Simulation summary

When the titanium tantalum phosphide TiTaP [Pmmn, no. 59] is calculated with MS-B86bl, the electronic density of states near the Fermi level (within about 0.2 eV) is 0.505 states/eV per atom.
We ran DFT (r2SCAN) on the Fe-Mg-Sn compound Fe3MgSn2 [P6/mmm, no. 191] and found that its electronic density of states near the Fermi level (within about 0.2 eV) is 0.624 states/eV per atom, its electron spin polarization in an energy window around E_F is -58.26 % and its maximum spin magnetic moment on a single atom is 2.507 μ_B.
We ran hybrid DFT (HSE06) on Zr2NiAl [Pmm2] and found that its enthalpy of formation is -0.33 eV per atom.
When Ga5N2P3 [R3m, no. 160] is calculated with DFT (r2SCAN), the mean atomic volume is 16.5 Å³/atom.